Simulation summary

compound, system, functional, remark, thermochemical threshold energy at 0 K [eV]
SnH⁻ + F dissociation channel of electron attachment to an isolated SnHF molecule, -, r²SCAN-D4//ωB97X-D3(BJ), not checked against measurements, 3.63
gas-phase dissociative ionization e⁻ + SnCl2(thf) → SnCl2 + THF⁺ + 2 e⁻, thf: tetrahydrofuran, ωB97M-V//ωB97X-D3(BJ), not checked against measurements, 10.12
gas-phase dissociative ionization e⁻ + SnCl2(NEt2) → SnCl(NEt2)⁺ + Cl + 2 e⁻, -, ωB97M-V//ωB97X-D3(BJ), not checked against measurements, 9.88
WCl⁺ formation from gas-phase WHCl (e⁻ + WHCl → WCl⁺ + H + 2e⁻), -, B2GP-PLYP-D3(BJ)//ωB97X-D3(BJ), not checked against measurements, 10.81